First-principles data

transition state of the gas-phase oxygen transfer Ir(acac)(CO)2 + N2O → IrO(acac)(CO)2 + N2, singlet path, step 1 of 2; acac: acetylacetonate
functional: ωB97X-D3(BJ)
N–O distance (bond broken in the reaction): 1.62 Å
Mayer bond order of the reaction's scissile N–O bond: 0.58
Ir–O separation for the bond created by the reaction: 2.19 Å
Mayer bond order of the Ir–O bond formed in the reaction: 0.53

H atom elimination from RuH(PF₃)₄ upon gas-phase electron capture to leave the Ru(PF₃)₄⁻ anion
functional: r2SCAN-D4//ωB97X-D3(BJ)
remark: not checked against measurements
thermochemical threshold E_th(0 K): -0.17 eV